formula  system  theory  remark  O-vacancy filling reaction energy vs. ½N₂ (q_empty = 0, q_filled = -1, EF at CBM, favorable below zero) [eV]  O-vacancy filling reaction energy vs. ½N₂ (q_empty = +2, q_filled = -1, EF at CBM, favorable below zero) [eV]
N on O's site in amorphous InGaZnO4 of low density (4.75 g/cm³)  at an O site originally bonded to Ga at 1.83 Å, In at 2.10 Å, In at 2.21 Å  DD-PBE0  a learned potential made the glass; not checked against measurements, and a related check on crystals missed; one site in one model  0.16  -2.51